First-principles data

* orthorhombic Pb₄SnSe₂Te₃(0 1 0) slab (space group Imm2, No. 44), 12.6-Å-thick slab: HSE06 surface energy 0.09 J/m2
* orthorhombic BaTeI(0 1 0) slab (space group Immm, No. 71), 16.2-Å-thick slab: SevenNet-0 (machine-learned potential) surface energy 0.08 J/m2
* tetragonal SrAg₂GeSi(1 0 0) slab (space group I4mm, No. 107), 8.7-Å-thick slab: HISS (remark: doubtful: it includes the strain energy of another functional's geometry) surface energy 0.96 J/m2
* monoclinic Ti₂Mo₃(1 0 0) slab (space group C2/m, No. 12), 12.7-Å-thick slab: PET-OMAD-S (machine-learned potential) surface energy 2.28 J/m2
* SrY2S3 (space group P-3m1), (11-20) surface, 4.0 Å film: HSE06 (remark: doubtful: it includes the strain energy of another functional's geometry) surface energy 0.94 J/m2
* SrScAs (space group P4/nmm), (100) surface, 14.9 Å film: HSE06 (remark: doubtful: it includes the strain energy of another functional's geometry) surface energy 0.78 J/m2
* orthorhombic IrCo₆Ni₅(0 0 1) slab (space group Immm, No. 71), 10.4-Å-thick slab: LDA (remark: doubtful: it includes the strain energy of another functional's geometry) surface energy 3.45 J/m2
* tetragonal SrTe₃(1 0 0) slab (space group P4̄2₁m, No. 113), 15.5-Å-thick slab: vdW-DF3-opt1 (remark: doubtful: it includes the strain energy of another functional's geometry) surface energy 0.29 J/m2
* orthorhombic Ti₄Ni₂P₃(0 1 0) slab (space group Amm2, No. 38), 16.1-Å-thick slab: r²SCAN surface energy 2.22 J/m2
* orthorhombic In₂GaAs₃(1 1 0) slab (space group C222₁, No. 20), 17.0-Å-thick slab: MACE-MPA-0 (machine-learned potential) surface energy 0.69 J/m2
* tetragonal VPd(1 1 0) slab (space group P4/mmm, No. 123), 5.6-Å-thick slab: SevenNet-l3i5 (machine-learned potential) surface energy 2.02 J/m2
* In2GaTe3 (space group C2/m), (100) surface, 19.2 Å film: MACE-MPA-0 (machine-learned potential) surface energy 0.16 J/m2
* Au2GeBi2 (space group P-1), (010) surface, 18.0 Å film: PBEsol surface energy 0.63 J/m2
* Mg3Sc4Cu (space group P4/mmm), (110) surface, 6.9 Å film: r²SCAN surface energy 1.21 J/m2
* cubic YPtPdIn(1 1 0) slab (space group F4̄3m, No. 216), 4.7-Å-thick slab: HSEsol (remark: doubtful: it includes the strain energy of another functional's geometry) surface energy 1.11 J/m2
* monoclinic Sr₂AgAl(0 1 0) slab (space group P2₁/m, No. 11), 11.6-Å-thick slab: HSE06 (remark: doubtful: it includes the strain energy of another functional's geometry) surface energy 0.62 J/m2